When the (1 0 0) Zr$_2$PtGa$_2$ surface (P4/mbm, No. 127) (6.5 Å thick film) is calculated with HISS, the N(E) within ~0.2 eV of E$_F$ is 0.571 states/eV per atom.

We ran DFT (PBEsol) on Y3Ru2In (P4/mmm) and found that its N(E) within ~0.2 eV of E$_F$ is 0.525 states/eV per atom, its Hill-averaged shear modulus G$_H$ is 41.22 GPa, its polycrystalline Young's modulus (Hill) is 108.1 GPa, its single-crystal elastic constant C11 is 173.2 GPa, its single-crystal elastic constant C12 is 53.41 GPa and its single-crystal elastic constant C13 is 73.20 GPa.

When the (10-10) CaCdPb surface (P-62m, No. 189) (6.7 Å thick film) is calculated with DFT (r2SCAN) (remark: doubtful), the N(E) within ~0.2 eV of E$_F$ is 0.622 states/eV per atom.

When HfAlC2 (P4/mmm) is calculated with DFT (LDA), the N(E) within ~0.2 eV of E$_F$ is 0.612 states/eV per atom and the Fermi velocity averaged over the Fermi surface is 4.327 10⁵ m/s.

We ran HISS on NiCu$_2$Al$_2$ (Cm, No. 8) and found that its N(E) within ~0.2 eV of E$_F$ is 0.208 states/eV per atom.

When the (1 0 0) Nb$_8$Co surface (I4/mmm, No. 139) (14.4 Å thick film) is calculated with DFT (PBEsol), the N(E) within ~0.2 eV of E$_F$ is 1.131 states/eV per atom, the spin polarisation near the Fermi level is 4.38 % and the maximum local spin moment is 0.741 μB.

We ran rev-vdW-DF2 on the (1 0 0) Ba$_2$Ag$_3$Se$_2$S$_2$ surface (I4/mmm, No. 139) (9.5 Å thick film) and found that its N(E) within ~0.2 eV of E$_F$ is 0.286 states/eV per atom.

We ran hybrid DFT (HSE06) on the (1 0 0) Sc$_4$Bi$_2$O surface (I4/mmm, No. 139) (6.4 Å thick film) and found that its N(E) within ~0.2 eV of E$_F$ is 0.910 states/eV per atom.

When a (10-10) film of MoPd5 (about 8 Å thick ({11-20} on the underlying hexagonal axes), with Pt for the outermost Pd) is calculated with DFT (PBEsol), the N(E) within ~0.2 eV of E$_F$ is 1.136 states/eV per atom.

We ran r²SCAN+SOC on a 2D sheet of TaWS$_2$Se$_2$ (Cm, No. 8) (1 layer thick) and found that its N(E) within ~0.2 eV of E$_F$ is 0.406 states/eV per atom.

We ran hybrid DFT (HSE06) on a (100) film of CaMgPt2Al (about 10 Å thick) (remark: doubtful) and found that its N(E) within ~0.2 eV of E$_F$ is 0.343 states/eV per atom.

We ran DFT (PBEsol) on the (1 0 0) BaAg$_2$Al$_2$ surface (P4/nmm, No. 129) (9.2 Å thick film) and found that its N(E) within ~0.2 eV of E$_F$ is 0.743 states/eV per atom.